At the DFT (r2SCAN) level, Sc3SeS2 [C2/m] shows an a-axis length of 6.490 angstrom, a b-axis lattice constant of 11.27 angstrom, a lattice constant c of 3.747 angstrom, a crystal density of 4.125 g/cm³, an average nearest-neighbor distance ⟨dNN⟩ of 2.594 angstrom and a mean nearest-neighbour (NN) distance of sulfur for a coordination number of 6 of 2.618 angstrom.
According to hybrid DFT (HSE06), Sr3SSe2 [Immm] has an enthalpy of formation of -2.27 eV atom⁻¹.
According to DFT (r2SCAN), Sr5Ca3Ni2S12 [R32] has an enthalpy of formation of -1.72 eV atom⁻¹.
According to PET-MAD-S 1.6 (machine-learned potential), Ag8Al3Ga [Cm] has a volume of 16.7 Å^3/atom.
According to HSE06+D3(BJ), SbS [Cm] has a calculated Eg of 0.00 eV.
At the EAM (force field) level, WAgCu [I4mm] shows a bulk modulus of 123 GPa.
At the MACE-MPA-0 (machine-learned potential) level, Fe2Ga3 [P-3m1] shows an enthalpy of formation of -0.14 eV atom⁻¹.
At the DFT (r2SCAN) level, K2B4BiPO12 [P-1] (remark: doubtful) shows a hole effective mass (harmonic mean over directions) of 3.958 mₑ.